Relaxed structures from a DFT study of interstitial Si near the interface of SiO2 on Si(001) (model 3)

They can include metastable forms and reference structures, such as a clean host or a free molecule. Learned potentials proposed many of the starting structures, and made any amorphous part.

A periodic cell (H6O69Si134, charge -1, net moment 1 μB), relaxed in r2SCAN:
209
Lattice="10.8886 0 0 0 10.8886 0 0.5359 0.1607 30.0152" pbc="T T T"
O 2.789 8.177 0.167
O 8.298 2.697 0.265
Si 1.258 1.238 0.735
Si 4.366 4.061 0.685
Si 1.655 7.081 0.658
Si 9.109 9.062 0.743
Si 3.897 9.302 0.66
Si 7.221 1.573 0.826
Si 7.423 7.346 0.767
Si 9.431 3.728 0.89
Si 2.792 5.379 1.877
Si 5.547 8.178 1.938
Si 8.298 5.491 1.965
Si 0.052 8.181 1.979
Si 2.794 10.894 2
Si 5.634 2.74 2.105
Si 8.264 10.808 2.09
Si 10.9 2.545 2.213
Si 1.446 4.046 3.326
Si 4.187 6.741 3.267
Si 4.181 1.352 3.356
Si 6.945 4.154 3.406
Si 9.672 6.763 3.381
Si 1.406 9.541 3.358
Si 6.8 9.535 3.404
Si 9.575 1.214 3.538
Si 2.802 8.119 4.619
Si 2.802 2.707 4.692
Si 8.234 2.704 4.74
Si 0.109 5.391 4.722
Si 5.51 5.447 4.717
Si 8.229 8.135 4.673
Si 0.089 10.805 4.821
Si 5.482 10.884 4.758
Si 1.465 6.78 6.038
Si 4.115 9.478 6.045
Si 1.437 1.349 6.079
Si 6.856 1.36 6.087
Si 9.617 4.039 6.076
Si 4.151 4.068 6.056
Si 6.875 6.799 6.066
Si 9.569 9.457 6.097
Si 5.489 2.708 7.41
Si 10.951 2.686 7.434
Si 2.797 5.424 7.409
Si 8.227 5.399 7.388
Si 5.494 8.147 7.405
Si 10.956 8.103 7.393
Si 2.768 10.844 7.396
Si 8.219 10.862 7.411
Si 4.117 1.336 8.727
Si 9.592 6.749 8.734
Si 9.568 1.329 8.786
Si 1.424 4.06 8.759
Si 6.859 4.051 8.76
Si 4.148 6.783 8.781
Si 1.4 9.488 8.751
Si 6.842 9.515 8.761
Si 8.214 8.108 10.048
Si 2.778 2.687 10.087
Si 8.185 2.686 10.13
Si 5.504 5.399 10.115
Si 10.94 5.406 10.091
Si 2.765 8.151 10.111
Si 10.932 10.838 10.107
Si 5.455 10.885 10.076
Si 1.424 1.323 11.435
Si 9.57 4.067 11.444
Si 1.408 6.762 11.449
Si 6.879 6.764 11.444
Si 9.545 9.453 11.415
Si 6.756 1.344 11.473
Si 4.125 4.038 11.463
Si 4.114 9.549 11.455
Si 10.938 2.687 12.733
Si 5.495 8.153 12.721
Si 8.095 10.767 12.696
Si 2.775 5.404 12.798
Si 8.229 5.415 12.83
Si 10.901 8.099 12.774
Si 2.767 10.898 12.849
Si 5.414 2.701 12.897
Si 9.469 1.284 13.892
Si 1.392 4.032 14.128
Si 4.161 6.83 14.086
Si 1.37 9.47 14.089
Si 6.832 4.088 14.189
Si 9.595 6.767 14.215
Si 6.818 9.424 14.166
Si 4.051 1.356 14.335
Si 10.745 10.801 15.244
Si 8.223 2.603 15.358
Si 2.746 8.136 15.427
Si 10.956 5.369 15.535
Si 5.619 5.644 15.497
Si 5.472 10.786 15.533
Si 8.21 8.092 15.578
Si 2.801 2.94 15.657
O 0.677 1.044 16.104
Si 7.13 1.033 16.744
Si 9.697 3.786 16.741
Si 4.042 4.546 16.728
Si 1.696 6.557 16.798
Si 4.087 9.409 16.843
Si 9.35 9.742 16.756
O 2.005 2.762 17.146
Si 6.986 6.766 17.082
Si 0.498 2.151 17.269
O 2.918 5.598 17.323
O 8.27 10.868 17.292
H 3.245 10.288 17.715
O 4.737 3.801 18.004
O 6.484 1.77 18.055
Si 7.976 4.745 18.111
O 1.086 7.265 18.137
O 10.191 9.247 18.074
Si 5.547 8.302 18.319
O 11.104 1.321 18.63
Si 6.166 3.286 18.567
Si 10.886 8.101 18.967
O 6.123 9.676 19.078
O 9.714 7.128 19.489
O 4.891 7.426 19.551
O 8.526 4.854 19.661
Si 11.002 1.552 20.219
O 5.935 3.166 20.174
O 0.749 8.73 20.259
O 0.789 2.978 20.5
Si 9.333 5.946 20.524
Si 5.849 10.395 20.516
O 4.84 0.776 20.558
O 9.444 1.502 20.68
O 0.894 0.365 21.022
O 3.393 2.923 20.96
Si 4.881 2.325 21.067
Si 4.792 7.701 21.146
O 7.234 10.955 21.096
O 1.973 5.156 21.229
H 10.496 5.37 21.179
Si 1.977 3.536 21.438
Si 11.211 9.784 21.404
O 9.589 9.883 21.441
O 5.225 9.23 21.465
Si 8.721 0.357 21.578
O 8.339 6.544 21.642
O 3.268 7.466 21.631
O 5.736 6.67 21.946
Si 2.489 6.233 22.312
O 5.408 2.463 22.597
Si 7.113 6.174 22.606
O 1.557 3.074 22.927
O 7.045 4.577 22.889
O 0.825 9.318 22.863
O 8.717 0.839 23.11
O 3.537 5.381 23.197
O 1.296 6.782 23.253
Si 6.214 3.401 23.639
H 1.974 3.416 23.724
Si 0.605 8.096 23.904
O 7.374 7 23.974
O 9.926 7.782 24.134
O 7.175 2.445 24.512
Si 8.089 1.114 24.561
O 5.21 4.116 24.686
Si 3.921 5.073 24.721
Si 8.633 7.271 24.954
O 7.226 10.698 25.006
O 2.652 4.245 25.305
O 1.271 8.474 25.318
O 4.172 6.476 25.456
O 9.315 1.398 25.571
O 8.97 5.848 25.657
H 2.731 10.502 25.734
O 5.566 8.73 25.844
O 8.168 8.418 26.007
O 0.727 2.658 26.146
Si 6.969 9.517 26.091
Si 2.096 9.36 26.403
Si 4.59 7.62 26.521
Si 1.978 3.564 26.611
Si 10.149 2.198 26.691
O 3.252 8.383 27.022
O 9.368 3.574 27.075
Si 8.997 5.156 27.119
O 3.081 2.628 27.32
O 5.228 4.171 27.456
O 1.082 9.914 27.536
O 6.928 10.219 27.541
O 1.548 4.767 27.584
O 5.364 6.838 27.715
O 5.319 1.45 27.75
O 7.553 5.326 27.8
O 10.371 1.153 27.91
O 10.117 5.992 27.948
Si 4.516 2.823 28.034
Si 5.996 5.418 28.181
Si 6.087 0.262 28.558
Si 11.025 10.709 28.588
Si 0.583 5.473 28.668
O 9.904 9.695 29.175
O 1.413 6.678 29.331
H 7.664 7.271 29.349
O 5.024 10.21 29.331
O 7.127 0.985 29.537
O 4.351 3.099 29.618
H 2.293 2.345 29.75
O 11.001 4.352 29.719
O 5.802 5.269 29.782
O 0.974 0.257 29.891

A periodic cell (H6O69Si134, charge -1, net moment 1 μB), relaxed in r2SCAN:
209
Lattice="10.8886 0 0 0 10.8886 0 0.5359 0.1607 30.0152" pbc="T T T"
O 2.82 8.2 0.111
O 8.335 2.724 0.221
Si 1.66 7.118 0.576
Si 3.931 9.327 0.597
Si 1.275 1.297 0.708
Si 4.389 4.107 0.665
Si 7.456 7.379 0.729
Si 9.141 9.093 0.711
Si 7.259 1.591 0.759
Si 9.448 3.785 0.824
Si 2.808 5.425 1.826
Si 2.836 0.043 1.936
Si 8.334 5.53 1.933
Si 0.099 8.218 1.932
Si 5.585 8.219 1.898
Si 5.691 2.777 2.05
Si 8.311 10.852 2.047
Si 0.06 2.639 2.166
Si 4.232 6.77 3.213
Si 4.243 1.383 3.294
Si 1.501 4.103 3.303
Si 9.735 6.795 3.333
Si 1.47 9.57 3.304
Si 7.007 4.17 3.365
Si 6.857 9.575 3.359
Si 9.644 1.263 3.473
Si 2.88 2.745 4.645
Si 2.87 8.155 4.585
Si 8.306 8.181 4.63
Si 5.552 0.041 4.721
Si 8.313 2.737 4.712
Si 0.177 5.446 4.703
Si 5.573 5.474 4.662
Si 0.163 10.849 4.76
Si 1.524 1.375 6.019
Si 4.237 4.098 6.019
Si 9.7 4.073 6.043
Si 1.545 6.822 6.021
Si 6.955 6.826 5.992
Si 4.197 9.511 6.003
Si 6.941 1.391 6.061
Si 9.662 9.499 6.056
Si 8.316 5.457 7.339
Si 5.595 8.168 7.346
Si 0.166 2.708 7.387
Si 5.592 2.755 7.395
Si 2.893 5.456 7.386
Si 0.164 8.157 7.385
Si 2.853 10.882 7.359
Si 8.32 10.897 7.392
Si 4.218 1.36 8.687
Si 1.525 4.071 8.718
Si 6.976 4.122 8.729
Si 4.267 6.816 8.742
Si 9.683 6.788 8.705
Si 1.517 9.531 8.748
Si 6.953 9.508 8.71
Si 9.696 1.359 8.761
Si 11.05 5.435 10.038
Si 5.573 10.883 10.003
Si 2.887 2.708 10.067
Si 8.345 2.776 10.079
Si 5.628 5.46 10.111
Si 8.32 8.135 10.059
Si 2.912 8.184 10.093
Si 11.042 10.863 10.123
Si 6.91 1.38 11.3
Si 1.556 1.344 11.444
Si 4.253 4.065 11.42
Si 1.525 6.782 11.369
Si 9.674 9.454 11.435
Si 9.719 4.136 11.461
Si 7.002 6.799 11.491
Si 4.284 9.566 11.452
Si 8.238 10.908 12.604
Si 5.583 2.655 12.747
Si 2.902 5.455 12.73
Si 0.229 2.762 12.75
Si 10.981 7.982 12.767
Si 5.677 8.232 12.808
Si 2.911 10.885 12.841
Si 8.335 5.426 12.891
Si 9.629 1.366 13.872
Si 4.252 6.855 14.049
Si 1.498 9.4 13.992
Si 6.926 3.959 14.122
Si 1.605 4.095 14.145
Si 4.27 1.377 14.243
Si 7.021 9.649 14.167
Si 9.575 6.756 14.447
Si 10.661 10.539 15.029
Si 8.975 8.904 15.24
Si 5.665 5.511 15.322
Si 8.355 2.567 15.419
Si 2.804 8.094 15.428
Si 3.009 2.845 15.62
Si 11.095 5.321 15.578
Si 5.619 10.906 15.63
Si 7.662 6.251 16.169
O 11.049 0.251 16.511
O 2.106 2 16.721
Si 10.044 3.54 16.695
Si 4.016 9.565 16.748
Si 4.199 4.526 16.822
Si 1.78 6.51 16.865
Si 7.266 1.135 16.974
Si 0.564 1.689 17.15
O 3.012 5.539 17.367
H 3.073 10.511 17.409
Si 8.648 9.259 17.513
O 8.188 10.842 17.677
H 9.569 3.906 18.048
Si 7.153 7.567 18.022
O 5.058 4.093 18.145
O 6.85 2.164 18.181
O 1.118 7.18 18.205
O 10.003 8.927 18.394
Si 5.18 8.626 18.512
O 0.477 1.386 18.731
Si 6.327 3.493 18.945
Si 10.715 7.621 19.065
O 7.513 4.584 19.204
O 9.714 6.336 19.186
O 5.593 10.012 19.322
Si 8.117 6.089 19.517
O 4.396 7.681 19.61
Si 10.934 1.271 20.256
O 5.771 3.037 20.39
O 9.323 1.14 20.508
O 11.21 8.131 20.53
O 0.555 2.627 20.949
Si 5.548 10.425 20.878
O 0.715 10.806 20.882
O 3.192 2.997 21.05
O 4.555 0.78 21.1
O 8.058 6.293 21.14
Si 4.502 7.678 21.223
Si 4.646 2.375 21.328
O 7.029 10.856 21.338
Si 10.969 9.431 21.462
Si 8.586 0.205 21.613
O 1.566 4.987 21.563
O 9.364 9.668 21.64
Si 1.754 3.364 21.712
O 3.018 7.314 21.74
O 4.992 9.148 21.721
O 5.548 6.583 21.796
Si 6.998 6.108 22.332
Si 2.313 6.078 22.489
O 6.984 4.547 22.772
O 5.126 2.63 22.856
O 0.749 9.148 22.908
O 8.726 0.923 23.055
O 1.623 2.833 23.229
O 3.505 5.252 23.218
O 1.316 6.66 23.615
O 7.414 7.007 23.619
Si 6.185 3.498 23.705
H 2.128 3.248 23.935
Si 0.562 8.021 24.046
O 9.89 7.682 24.185
Si 8.09 1.164 24.508
O 7.172 2.496 24.495
O 5.368 4.368 24.802
Si 3.944 5.112 24.753
Si 8.496 7.208 24.803
O 7.211 10.742 24.925
O 2.771 4.181 25.377
O 4.039 6.575 25.412
O 9.32 1.417 25.529
O 1.136 8.55 25.452
O 8.696 5.785 25.563
H 2.723 10.514 25.694
O 7.995 8.359 25.836
O 5.456 8.823 25.775
Si 6.901 9.547 25.978
O 0.73 2.694 26.192
Si 2.077 9.426 26.435
Si 4.533 7.683 26.48
Si 10.129 2.226 26.662
Si 2.008 3.56 26.654
O 9.315 3.588 27.016
Si 8.931 5.164 27.035
O 3.222 8.437 27.057
O 3.069 2.603 27.401
O 6.938 10.229 27.446
O 5.202 4.194 27.469
O 1.609 4.813 27.578
O 5.375 6.869 27.612
O 1.156 10.058 27.604
O 5.359 1.481 27.728
O 10.136 6.016 27.735
O 10.314 1.195 27.902
O 7.555 5.334 27.856
Si 4.53 2.829 28.05
Si 5.979 5.46 28.147
Si 6.134 0.271 28.491
Si 0.563 5.542 28.562
Si 11.006 10.787 28.599
O 9.915 9.713 29.14
O 1.36 6.757 29.263
H 7.712 7.305 29.309
O 5.075 10.218 29.272
O 7.192 0.97 29.476
O 4.404 3.093 29.641
O 10.947 4.441 29.618
H 2.31 2.35 29.677
O 5.753 5.358 29.75
O 0.868 0.355 29.951

A periodic cell (H6O69Si134, charge -1, net moment 1 μB), relaxed in r2SCAN:
209
Lattice="10.8886 0 0 0 10.8886 0 0.5359 0.1607 30.0152" pbc="T T T"
O 2.84 8.252 0.128
O 8.322 2.763 0.241
Si 4.436 4.106 0.623
Si 1.702 7.152 0.605
Si 3.96 9.369 0.62
Si 1.318 1.316 0.666
Si 7.28 1.599 0.783
Si 7.48 7.427 0.776
Si 9.188 9.116 0.755
Si 9.42 3.823 0.88
Si 2.86 5.449 1.814
Si 2.858 0.096 1.95
Si 5.604 8.273 1.929
Si 8.327 5.575 1.992
Si 0.131 8.246 1.977
Si 0.066 2.641 2.143
Si 5.695 2.795 2.061
Si 8.348 10.887 2.079
Si 4.241 6.826 3.234
Si 4.237 1.442 3.329
Si 1.506 4.139 3.28
Si 1.478 9.641 3.332
Si 6.978 4.227 3.397
Si 9.734 6.851 3.379
Si 6.867 9.635 3.389
Si 9.65 1.325 3.509
Si 2.881 8.228 4.596
Si 5.559 0.112 4.741
Si 2.872 2.819 4.664
Si 8.312 2.815 4.726
Si 0.195 5.494 4.704
Si 5.568 5.553 4.701
Si 8.305 8.249 4.663
Si 0.17 0.035 4.796
Si 4.215 4.189 6.045
Si 1.544 6.902 6.022
Si 6.947 6.916 6.046
Si 4.194 9.596 6.029
Si 1.514 1.472 6.062
Si 6.93 1.483 6.077
Si 9.697 4.16 6.062
Si 9.645 9.585 6.083
Si 2.859 0.093 7.38
Si 8.307 0.114 7.406
Si 0.153 2.824 7.426
Si 5.578 2.852 7.402
Si 8.321 5.544 7.372
Si 2.883 5.564 7.405
Si 0.159 8.244 7.38
Si 5.585 8.282 7.392
Si 4.2 1.487 8.717
Si 6.96 4.207 8.749
Si 9.686 6.901 8.728
Si 1.489 9.639 8.743
Si 9.657 1.481 8.784
Si 1.512 4.209 8.757
Si 4.24 6.931 8.777
Si 6.927 9.661 8.755
Si 8.325 8.281 10.042
Si 11.037 0.121 10.107
Si 5.551 0.168 10.068
Si 2.873 2.847 10.092
Si 8.297 2.864 10.133
Si 5.619 5.566 10.108
Si 11.041 5.569 10.094
Si 2.867 8.318 10.105
Si 1.512 6.936 11.447
Si 7 6.94 11.438
Si 9.643 9.646 11.418
Si 1.511 1.504 11.459
Si 6.853 1.533 11.459
Si 4.246 4.201 11.451
Si 9.693 4.235 11.471
Si 4.202 9.739 11.452
Si 8.213 0.114 12.695
Si 5.63 8.37 12.684
Si 11.056 2.872 12.804
Si 2.91 5.582 12.774
Si 8.356 5.604 12.841
Si 11.014 8.3 12.763
Si 2.865 0.206 12.872
Si 5.53 2.881 12.911
Si 9.54 1.5 13.981
Si 4.304 7.033 14.014
Si 1.449 9.678 14.11
Si 6.921 9.676 14.139
Si 1.584 4.219 14.161
Si 6.961 4.272 14.196
Si 9.722 6.983 14.214
Si 4.162 1.552 14.372
Si 10.85 0.14 15.321
Si 2.908 8.338 15.344
Si 5.749 5.863 15.43
Si 8.309 2.843 15.489
Si 11.15 5.605 15.499
Si 8.335 8.384 15.516
Si 5.59 0.109 15.573
Si 2.979 3.138 15.767
O 0.806 1.343 16.059
Si 9.884 4.07 16.736
Si 4.26 4.791 16.771
Si 1.909 6.795 16.752
Si 4.186 9.584 16.83
Si 9.417 9.991 16.829
Si 7.17 1.278 16.882
Si 7.09 7.057 16.973
O 2.166 2.933 17.25
Si 0.624 2.388 17.291
O 3.092 5.814 17.334
O 8.306 0.191 17.39
H 3.301 10.447 17.673
O 5.176 4.276 18.024
O 1.368 7.679 18.02
Si 8.752 5.702 18.07
O 6.468 1.957 18.204
O 10.162 9.37 18.16
Si 5.575 8.396 18.318
O 11.094 1.472 18.565
O 9.893 6.781 18.554
Si 10.865 8.03 18.75
Si 5.806 3.192 19.023
O 6.009 9.706 19.253
O 4.964 7.333 19.421
O 4.609 2.738 19.991
O 6.92 3.839 19.991
Si 10.799 1.289 20.134
Si 8.294 4.71 20.092
O 11.178 8.26 20.32
O 9.209 1.126 20.448
H 9.397 3.825 20.485
O 0.649 10.855 20.722
O 0.479 2.605 20.84
Si 5.65 10.179 20.773
O 4.481 0.388 20.988
Si 4.746 7.387 21.027
O 8.179 5.853 21.268
O 3.196 7.043 21.333
Si 10.944 9.479 21.346
Si 4.338 1.958 21.369
O 1.748 4.783 21.391
O 6.988 10.82 21.385
Si 8.547 0.191 21.604
O 5.136 8.864 21.564
O 9.347 9.669 21.592
O 5.682 6.346 21.817
O 2.867 2.348 21.883
Si 1.511 3.24 21.881
Si 2.43 5.966 22.254
O 5.4 2.345 22.529
Si 7.091 5.905 22.457
O 0.764 9.167 22.759
O 8.746 0.915 23.031
O 6.966 4.416 23.065
O 3.538 5.207 23.15
O 0.799 3.191 23.327
O 1.392 6.684 23.258
O 7.54 6.938 23.62
Si 6.106 3.211 23.693
Si 0.662 7.99 23.866
H 1.286 3.502 24.096
O 10.015 7.621 24.151
Si 8.15 1.063 24.519
O 7.071 2.26 24.564
O 5.029 3.843 24.721
Si 3.888 4.977 24.692
Si 8.634 7.128 24.801
O 7.4 10.569 24.929
O 1.341 8.483 25.236
O 4.321 6.388 25.341
O 2.546 4.369 25.37
O 9.395 1.418 25.487
O 8.833 5.687 25.524
H 2.857 10.444 25.747
O 5.579 8.721 25.756
O 8.123 8.232 25.882
Si 7.026 9.426 26.014
O 0.807 2.662 26.254
Si 4.662 7.551 26.421
Si 2.174 9.301 26.363
Si 10.195 2.171 26.666
Si 2.072 3.564 26.691
O 3.294 8.253 26.94
Si 9.075 5.122 27.022
O 9.384 3.526 27.053
O 3.278 2.635 27.207
O 5.47 4.15 27.415
O 1.165 9.866 27.503
O 7.009 10.151 27.465
O 10.337 5.969 27.613
O 5.489 6.816 27.61
O 5.481 1.445 27.701
O 10.381 1.078 27.846
O 1.753 4.672 27.806
O 7.74 5.394 27.882
Si 4.692 2.829 27.966
Si 6.153 5.437 28.15
Si 6.215 0.231 28.497
Si 11.109 10.686 28.544
Si 0.653 5.535 28.613
O 10.008 9.682 29.177
O 1.419 6.785 29.28
O 5.117 10.224 29.277
H 7.737 7.358 29.354
O 7.257 0.937 29.497
O 4.463 3.131 29.543
H 2.357 2.432 29.686
O 10.881 4.548 29.681
O 5.875 5.328 29.742
O 1.073 0.318 29.808

A periodic cell (H6O69Si134, charge -2), relaxed in r2SCAN:
209
Lattice="10.8886 0 0 0 10.8886 0 0.5359 0.1607 30.0152" pbc="T T T"
O 2.791 8.174 0.168
O 8.3 2.692 0.27
Si 4.372 4.055 0.703
Si 1.659 7.079 0.676
Si 3.898 9.296 0.677
Si 1.266 1.24 0.752
Si 7.225 1.571 0.848
Si 7.43 7.345 0.788
Si 9.113 9.058 0.762
Si 9.43 3.721 0.909
Si 2.796 5.375 1.885
Si 5.548 8.178 1.95
Si 8.303 5.486 1.979
Si 0.053 8.177 1.992
Si 2.798 10.889 2.011
Si 5.638 2.736 2.12
Si 8.267 10.803 2.103
Si 10.9 2.537 2.225
Si 1.449 4.039 3.333
Si 4.188 6.738 3.278
Si 4.183 1.349 3.368
Si 6.948 4.154 3.42
Si 9.675 6.76 3.394
Si 1.408 9.537 3.371
Si 6.802 9.532 3.416
Si 9.574 1.209 3.553
Si 2.805 8.114 4.622
Si 2.804 2.703 4.696
Si 8.234 2.702 4.744
Si 0.113 5.383 4.725
Si 5.511 5.446 4.723
Si 8.232 8.132 4.673
Si 0.09 10.8 4.828
Si 5.483 10.881 4.764
Si 1.468 6.774 6.041
Si 4.115 9.473 6.05
Si 1.439 1.346 6.084
Si 6.857 1.358 6.091
Si 9.618 4.032 6.08
Si 4.151 4.065 6.059
Si 6.879 6.799 6.071
Si 9.568 9.45 6.101
Si 5.489 2.705 7.407
Si 10.951 2.681 7.434
Si 2.798 5.419 7.409
Si 8.228 5.393 7.385
Si 5.496 8.145 7.405
Si 10.957 8.096 7.389
Si 2.769 10.838 7.395
Si 8.219 10.858 7.408
Si 4.118 1.332 8.724
Si 9.592 6.745 8.731
Si 1.4 9.482 8.747
Si 9.566 1.325 8.785
Si 6.86 4.046 8.756
Si 1.424 4.056 8.758
Si 4.148 6.78 8.78
Si 6.843 9.513 8.762
Si 8.214 8.104 10.039
Si 2.778 2.682 10.079
Si 8.184 2.683 10.122
Si 5.505 5.394 10.106
Si 10.939 5.402 10.083
Si 2.764 8.147 10.103
Si 10.931 10.83 10.097
Si 5.455 10.884 10.07
Si 1.424 1.317 11.423
Si 9.568 4.063 11.434
Si 1.408 6.756 11.441
Si 6.879 6.76 11.435
Si 9.546 9.447 11.408
Si 4.111 9.547 11.445
Si 6.755 1.342 11.468
Si 4.126 4.032 11.454
Si 10.937 2.683 12.711
Si 5.493 8.149 12.702
Si 8.097 10.762 12.681
Si 2.775 5.397 12.782
Si 8.227 5.41 12.814
Si 10.902 8.094 12.758
Si 2.765 10.893 12.832
Si 5.413 2.699 12.884
Si 9.471 1.282 13.875
Si 1.391 4.023 14.109
Si 4.156 6.829 14.069
Si 6.816 9.418 14.147
Si 1.368 9.466 14.073
Si 6.83 4.085 14.176
Si 9.594 6.761 14.198
Si 4.045 1.355 14.319
Si 10.74 10.792 15.218
Si 8.223 2.599 15.334
Si 2.741 8.133 15.409
Si 10.955 5.361 15.51
Si 5.613 5.641 15.474
Si 5.469 10.782 15.509
Si 2.8 2.935 15.636
Si 8.204 8.085 15.555
O 0.676 1.011 16.109
Si 7.128 1.029 16.719
Si 9.697 3.779 16.719
Si 4.037 4.543 16.708
Si 9.342 9.737 16.726
Si 1.691 6.549 16.775
Si 4.081 9.41 16.822
O 2.005 2.749 17.129
Si 6.977 6.763 17.056
Si 0.496 2.142 17.248
O 2.912 5.593 17.311
O 8.267 10.864 17.274
H 3.242 10.29 17.697
O 6.481 1.765 18.034
O 4.731 3.799 17.99
O 10.194 9.253 18.048
Si 7.969 4.746 18.075
O 1.071 7.248 18.121
Si 5.544 8.302 18.293
Si 6.165 3.284 18.539
O 11.104 1.335 18.628
Si 10.88 8.104 18.939
O 6.127 9.671 19.063
O 9.697 7.151 19.478
O 4.892 7.43 19.537
O 8.506 4.87 19.635
Si 11.009 1.555 20.214
O 5.942 3.162 20.152
O 0.75 8.73 20.234
O 4.845 0.772 20.549
O 0.8 2.975 20.513
Si 9.336 5.945 20.491
Si 5.857 10.392 20.497
O 9.453 1.508 20.689
O 0.897 0.361 21.012
O 3.405 2.922 20.96
Si 4.894 2.323 21.05
H 10.518 5.362 21.107
Si 4.809 7.7 21.131
O 7.24 10.959 21.078
O 1.987 5.151 21.241
Si 1.992 3.531 21.445
Si 11.213 9.778 21.382
O 9.591 9.88 21.424
O 5.24 9.229 21.455
Si 8.724 0.354 21.569
O 3.29 7.461 21.633
O 8.377 6.519 21.655
O 5.765 6.672 21.924
Si 2.508 6.232 22.317
O 5.426 2.458 22.582
Si 7.132 6.171 22.602
O 0.825 9.309 22.842
O 1.582 3.067 22.936
O 7.047 4.577 22.898
O 8.714 0.818 23.108
O 3.555 5.383 23.206
O 1.314 6.784 23.257
Si 6.22 3.393 23.635
H 1.987 3.424 23.733
Si 0.616 8.099 23.899
O 7.387 7.005 23.967
O 9.94 7.78 24.142
O 7.183 2.436 24.505
Si 8.098 1.106 24.561
O 5.208 4.091 24.686
Si 3.932 5.066 24.73
Si 8.642 7.269 24.956
O 7.235 10.695 25.019
O 2.654 4.252 25.314
O 1.288 8.493 25.303
O 4.199 6.466 25.463
O 9.331 1.4 25.559
O 8.971 5.843 25.656
H 2.755 10.504 25.759
O 5.575 8.726 25.858
O 8.176 8.415 26.01
Si 6.978 9.515 26.107
O 0.739 2.655 26.155
Si 2.107 9.359 26.411
Si 4.602 7.612 26.535
Si 1.99 3.562 26.624
Si 10.159 2.193 26.692
O 3.255 8.368 27.02
O 9.372 3.568 27.067
Si 9.007 5.152 27.121
O 3.1 2.625 27.315
O 5.246 4.165 27.461
O 1.084 9.906 27.536
O 1.562 4.757 27.604
O 6.937 10.216 27.555
O 5.374 6.831 27.727
O 5.33 1.442 27.758
O 7.565 5.325 27.803
O 10.372 1.14 27.903
O 10.136 5.986 27.936
Si 4.53 2.818 28.044
Si 6.009 5.41 28.197
Si 6.094 0.256 28.578
Si 11.032 10.704 28.597
Si 0.589 5.467 28.685
O 9.915 9.693 29.188
O 1.418 6.673 29.343
O 5.027 10.201 29.339
H 7.668 7.265 29.371
O 7.131 0.983 29.553
O 4.36 3.098 29.623
O 10.99 4.348 29.724
H 2.304 2.357 29.777
O 5.815 5.258 29.793
O 0.994 0.268 29.881
